First-principles data

## 1T-titanium ditelluride
LDA results
N(E) within ~0.2 eV of E_F: 0.513 states/eV per atom
average electron speed at the Fermi level: 3.942 10⁵ m/s

## MgSn8 intermetallic in #139, at the lattice parameters of MgIn8
WC results
remark: doubtful
N(E) within ~0.2 eV of E_F: 0.543 states/eV per atom

## scandium monosilicide in #62
HSE06 results
N(E) within ~0.2 eV of E_F: 0.385 states/eV per atom

## lanthanum nickel oxide (LaNiO3) in #74, sheared by +2.25% between the [010] and [001] axes
r²SCAN+SOC results
N(E) within ~0.2 eV of E_F: 0.289 states/eV per atom
energy difference ΔE with respect to the unstrained lattice: 1.629 meV/atom
shear stress component: 2.085 GPa